Calculations on K3ScMo3O12 (Pca21) with r2SCAN yield an electrons per atom (filled shells, O 2p) of 4.8 and a band centre from the valence band top (filled shells, O 2p) of -1.57 eV.
With r2SCAN, we obtain for La3CoIn3Sn2 (P-62m) an electrons per atom (filled shells, Sn 5p) of 2.8 and a band centre from the Fermi level (filled shells, Sn 5p) of -2.16 eV.